First-principles data

Q: What does r2SCAN give for B33 NiTi (Cmcm, No. 63) (-1% biaxial strain in the (001) plane)?
A: The longest Ni bond length in the first coordination shell is 2.869 Å and the strain perpendicular to the (001) plane is 1.122 %.

Q: What does r2SCAN give for Ni5Al (Cmmm) (-3% uniaxial strain along [001])?
A: The longest Ni bond length in the first coordination shell is 2.533 Å and the average transverse strain is 1.205 %.

Task: estimate the r2SCAN result for IrNi5 (Cmmm, No. 65).
Answer: longest Ni bond length in the first coordination shell 2.548 Å

Q: What does PBEsol give for La2NiZn (Amm2) (at 1.5 GPa)?
A: The longest Ni bond length in the first coordination shell is 3.098 Å and the volumetric change is -3.362 %.

Task: estimate the r2SCAN result for Zr2Ni2Sn (Cmmm, No. 65) (-0.75% biaxial strain in the (010) plane).
Answer: longest Ni bond length in the first coordination shell 2.703 Å and strain perpendicular to the (010) plane 0.502 %

Task: estimate the r2SCAN result for Nb5Ni (Cmmm, No. 65) (+2% biaxial strain in the (001) plane).
Answer: longest Ni bond length in the first coordination shell 3.238 Å and strain perpendicular to the (001) plane -1.970 %

Task: estimate the r2SCAN result for Ni3S (Cmcm, No. 63) (+1.5% biaxial strain in the (001) plane).
Answer: longest Ni bond length in the first coordination shell 2.189 Å and strain perpendicular to the (001) plane -3.076 %

Q: What does r2SCAN give for Ta4NiIr7 (C2/m, No. 12) (+2% biaxial strain in the (001) plane)?
A: The longest Ni bond length in the first coordination shell is 2.792 Å and the strain perpendicular to the (001) plane is -1.946 %.

Q: What does r2SCAN give for TiNi5 (Cmmm, No. 65)?
A: The longest Ni bond length in the first coordination shell is 2.532 Å.

Task: estimate the r2SCAN result for WRuCoNi (Pmmm, No. 47) (+1% biaxial strain in the (001) plane).
Answer: longest Ni bond length in the first coordination shell 2.621 Å and strain perpendicular to the (001) plane -0.973 %

Task: estimate the r2SCAN result for NiPtPd8Bi2 (C2/m) (at 3 GPa).
Answer: longest Ni bond length in the first coordination shell 2.828 Å and volumetric change -1.759 %

Q: What does r2SCAN give for V2Co3Ni (Cmmm, No. 65) (at 2.5 GPa)?
A: The longest Ni bond length in the first coordination shell is 2.474 Å and the volumetric change is -0.952 %.

Task: estimate the HSE06 result for NiPtAg2O4 (P2/m, No. 10) (+1.5% uniaxial strain along [010]).
Answer: longest Ni bond length in the first coordination shell 1.903 Å and average transverse strain -0.339 %

Task: estimate the r2SCAN result for V5Ni (Cmmm, No. 65) (at 4.5 GPa).
Answer: longest Ni bond length in the first coordination shell 2.977 Å and volumetric change -2.100 %

Task: estimate the r2SCAN result for NiSi (nickel monosilicide) (Pmmn, No. 59).
Answer: longest Ni bond length in the first coordination shell 2.648 Å

Q: What does r2SCAN give for Ni5Al3 (Cmmm, No. 65) (+1% biaxial strain in the (100) plane)?
A: The longest Ni bond length in the first coordination shell is 2.899 Å and the strain perpendicular to the (100) plane is -1.408 %.

Task: estimate the HSE06 result for wolframite-type NiMoO4 (P2/c) (+2% biaxial strain in the (010) plane) (remark: not the ground state).
Answer: longest Ni bond length in the first coordination shell 2.103 Å and strain perpendicular to the (010) plane -1.826 %

Task: estimate the r2SCAN result for Sc2Ni2Ge (Immm, No. 71) (+1% biaxial strain in the (010) plane).
Answer: longest Ni bond length in the first coordination shell 2.813 Å and strain perpendicular to the (010) plane -0.695 %